DFT results

Tl3SbS3 (space group R3m), +2.25% uniaxial strain along [11-20]
functional: HSE06@PBE
calculated direct band gap: 1.770 eV

InS (space group C2/m), +1% biaxial strain in the (010) plane
functional: HSE
calculated direct band gap: 1.992 eV
observed: unstrained InS (β, orthorhombic): smallest direct gap 2.58 eV